{"formula": "clean m-ZrO2(001)", "case": "surface Zr atom (bonded to 4 O, and to O of the adsorbate; 0.8 Å below the adsorbate-free surface's top heavy atom) beside reacted EtOH (split into C2H5O (on Zr) and H (on O)), areal coverage of 0.93 per square nanometer", "xc": "HSE06 ΔSCF on r2SCAN+rVV10 geometries", "remark": "its lab check passed, but had no case like this; the surface is metastable, as it has a lower form; other products may be lower; less sure for a transition metal in a compound", "ΔEB(Zr 3d5/2) relative to the substrate line [eV]": -0.35}